Q: What does r²SCAN+rVV10 give for the band of the O-H stretch of weakly hydrogen-bonded OH bonded to Si (the lower in wavenumber of 2 such; one mode per cell) at the reacting site before the step O-H* + Ru(EtCp)(dmpd) → O-Ru(dmpd)* + EtCpH (dmpd = 2,4-dimethylpentadienyl) on α-cristobalite SiO2(101) with 4.9 single silanols per nm² (1.6 nm² cell) (remark: such values missed their lab check in r2SCAN+rVV10)?
A: The ω_harm is 3697 cm^-1 and the ν̃_harm with H replaced by ²H is 2693 cm^-1.